Simulation summary

* Al4Sb3As (space group R-3m): DFT-LDA volume 21.4 Å³/atom
* Be2P3SbSi2 (space group #5): HSE06 hybrid DFT volume 18.3 Å³/atom
* LaAg2Ga2 (space group I4/mmm): HSE06 hybrid DFT volume 21.3 Å³/atom
* CGa2NTi4 (space group #164): DFT (PBEsol) volume 13.0 Å³/atom